Simulation summary

## U2Co3IrP4 (P-4m2, no. 115)
r²SCAN results
net magnetic moment: 0.00 μB/atom

## Sr10InRu4O20 (I4/m, no. 87)
r²SCAN results
net magnetic moment: 0.26 μB/atom

## V6WMn2 (C2/m, no. 12)
r²SCAN results
net magnetic moment: 0.00 μB/atom

## Ti3NbAl2 (P-3m1, no. 164)
r²SCAN results
net magnetic moment: 0.02 μB/atom

## Ti4AgC3 (P63/mmc, no. 194)
r²SCAN results
net magnetic moment: 0.03 μB/atom

## Cr3NiN (P21/m, no. 11)
r²SCAN results
net magnetic moment: 0.00 μB/atom

## Ag5Bi2O6 (P-31m)
r²SCAN results
net magnetic moment: 0.03 μB/atom

## LaCeAg2Sb4 (P4mm, no. 99)
r²SCAN+rVV10 results
net magnetic moment: 0.10 μB/atom